B1 MgO, vacancy–Na defect pair (v$_{\mathrm{Mg}}$–Na$_{\mathrm{Mg}}$), charge +1, spin 2, about C2v symmetry, nucleus: Mg with 6 O at 2.00 to 2.23 Å, 4.7 Å from the atom with the most spin, mean of 2 alike by PBEsol on HSE06 geometries (remark: the isotropic part lacks core polarization) -> isotropic ²⁵Mg hyperfine coupling a 0.69 MHz, axial ²⁵Mg hyperfine coupling b (A∥ = a + 2b) -0.13 MHz